Computed values

crystal, space group, functional, incompressibility [GPa], measured
TiSiN2O, Cc, DFT-PBEsol, 108, -
SnSi5Ge6, "Cm, monoclinic", PET-OMat-S (machine-learned potential), 66, -
ordered SbSBr0.5I0.5, "Pmn21, orthorhombic", PET-OMat-S+D3(BJ) (machine-learned potential), 22, -
CdHgTe2, P-4m2, PET-MAD-S 1.6 (machine-learned potential), 38, -
Ag2CuSn, "Pmm2, orthorhombic", MACE-MPA-0 (machine-learned potential), 74, -
YSc3In2P6, "C2/m, monoclinic", MACE-MPA-0 (machine-learned potential), 87, -
ordered K0.5Rb0.5SrCl3, "Cmmm, orthorhombic", DFT-PBE, 20, -
CaMgGe, "F-43m, cubic", DFT-r2SCAN, 45, -
Cd2AsI, R3m, DFT-PBEsol, 26, -
ZnCdRh4O8, F-43m, DFT-PBEsol, 189, -
ordered AlP0.5Sb0.5, "C2, monoclinic", PET-MAD-S 1.6 (machine-learned potential), 63, -
Ge2As2O, "Cmc21, orthorhombic", MACE-MPA-0 (machine-learned potential), 27, -
Zn5CdSe3Te3, "P31m, trigonal", PET-MAD-S 1.6 (machine-learned potential), 50, -
ordered Cd0.5Zn0.5Cl2, "C2/m, monoclinic", PET-OMAD-S+D3(BJ) (machine-learned potential), 28, -
TaW3Mo2, "Cm, monoclinic", EAM (force field), 269, -
YScTa2O8, "P2, monoclinic", MACE-MPA-0+D3(BJ) (machine-learned potential), 133, -
indium monoantimonide-I, -, DFT-PBE, 37, "bulk modulus = 46.7 GPa (298 K, from single-crystal elastic constants)"
ordered TiTe0.25S0.75, "P-6m2, hexagonal", PET-MAD-S 1.6 (machine-learned potential), 117, -
Al2AsP, P4/mmm, PET-OMat-S (machine-learned potential), 97, -
ordered ZnGeAs0.5P1.5, "C2, monoclinic", DFT-PBE, 70, -
Fe4SbAs3S4, "P1, triclinic", PET-OMat-S (machine-learned potential), 152, -
ordered Hg0.5Zn0.25Cd0.25Te, "I-42m, tetragonal", DFT-PBE, 36, -
Ba2SrZr2SnO9, P3m1, rigid-ion Morse (force field), 170, -
ordered Ta0.75Nb0.25, "Fm-3m, cubic", DFT-PBE, 192, -
ordered Cd0.5Hg0.5S0.75Se0.25, "Pmm2, orthorhombic", DFT-r2SCAN, 57, -
Ge4TeS3, Pm-3m, MACE-MPA-0 (machine-learned potential), 65, -
Sr4Hf4Pb4BiAs, P1, PET-OMAD-S (machine-learned potential), 48, -
NaYZnN2, "I4mm, tetragonal", PET-OMAD-S (machine-learned potential), 89, -
ThSc, "P4/mmm, tetragonal", PET-MAD-S 1.6 (machine-learned potential), 49, -
Al10InGaN12, C2/m, DFT-PBEsol, 250, -
ordered Sc0.5Al0.25In0.25N, "Cm, monoclinic", r2SCAN+D3(BJ), 218, -
ordered NaZn0.5Hg0.5H3, "Fm-3m, cubic", WC, 53, -